Calculations on the (20-21) surface of YPd3Ga2 in P6/mmm with r²SCAN yield a surface energy of 1.26 J/m².

Calculations on W15Mo16Mn in F-43m with r²SCAN yield a density of 14.37 g/cm³, an energy above competing phases of 22 meV/atom, a cohesive energy of 6.64 eV/atom and a states at Fermi level of 0.43 per eV per atom.

With DD-r²SCANH with spin-orbit coupling, we obtain for ordered ZnSnSb0.5P1.5 in C2 a computed band gap of 1.00 eV.

Calculations on a (3 1 1) slab of Ta3Co3C in Fd-3m with r²SCAN yield a surface energy of 2.90 J/m².

Calculations on Sr3(AsO4)2 in R-3m with HSE yield a computed least direct gap of 6.27 eV and a computed band gap with spin-orbit coupling of 6.22 eV.

Calculations on a (10-11) slab of HfTi2 in P6/mmm with r²SCAN (remark: on (10−11), next to Hf and Ti) yield an energy of H2O's fragments side by side in r2SCAN of -3.55 eV.

With r²SCAN, we obtain for Zr8C2N3 in C2/m a volume of 15.3 Å³ per atom.

With r²SCAN+rVV10, we obtain for Sr4GaSb in Pnma a shear modulus of 17 GPa and a Young's modulus of 43 GPa.

With r²SCAN, we obtain for CuTiTe2 in P21/m a net magnetic moment of 0.25 μB per atom.

Calculations on Pb7ZnTi8O24 in Pm-3m with HSE yield a computed band gap with spin-orbit coupling of 2.34 eV, a density of 7.95 g/cm³ and an energy above competing phases of 113 meV/atom.

Calculations on Rb2MoS4 in Pnma with r²SCANh yield a computed least direct gap of 2.38 eV, a computed band gap with spin-orbit coupling of 2.38 eV, a density of 3.05 g/cm³ and an energy above competing phases of -60 meV/atom.

With r²SCAN+rVV10, we obtain for a (0 1 0) slab of ordered CuIn0.5Al0.5Se0.5S1.5 in P1 a surface energy of 0.63 J/m².

Calculations on Sr2YTaO6 in I4/m with r²SCAN yield a density of 6.36 g/cm³, an energy above competing phases of 16 meV/atom and a cohesive energy of 6.73 eV/atom.

Calculations on 2H-LiNbS2 in P63/mmc with r²SCANh yield a net magnetic moment of 0.00 μB per atom.

Calculations on CsGaO2 in Fd-3m with HSE yield a computed least direct gap of 4.83 eV and a computed band gap with spin-orbit coupling of 4.84 eV.

With r²SCAN+U, we obtain for a (1 0 -1) slab of CaV5O7 in P21 (remark: with the NH3 split) an adsorption energy of NH3 on a metal or metalloid ion of -1.90 eV.

Calculations on a (2 1 1) slab of delta-NiIn with r²SCAN (remark: on (211), O next to In, H to Ni) yield a barrier to splitting gaseous H2O in r2SCAN of 0.47 eV, a barrier to splitting adsorbed H2O in r2SCAN of 0.76 eV, a transition-state energy for splitting H2O in r2SCAN of 0.466 eV and an energy of H2O's fragments side by side in r2SCAN of -0.05 eV.

With r²SCAN+rVV10, we obtain for ScZr3N4 in Pm-3m a computed band gap of 0.00 eV.

Calculations on the (112) surface of Y5Ge4 in Cmce with r²SCAN yield a surface energy of 1.23 J/m².

Calculations on Ca2TaMoO6 in P21/m with HSE yield a volume of 12.2 Å³ per atom.

With r²SCAN, we obtain for a (01-12) slab of Sc2In4O9 in P-3c1 (slab: large) an adsorption energy of H by r2SCAN of 0.034 eV.

Calculations on ScMoO4 in P2/c with r²SCAN+U yield a density of 5.04 g/cm³ and an energy above competing phases of 30 meV/atom.

With r²SCAN, we obtain for α-MgPd3 in I4/mmm a bulk modulus of 144 GPa.

With r²SCAN, we obtain for Fe3GaSi2 in P212121 a density of 6.98 g/cm³, an energy above competing phases of 69 meV/atom, a cohesive energy of 4.52 eV/atom and a states at Fermi level of 0.47 per eV per atom.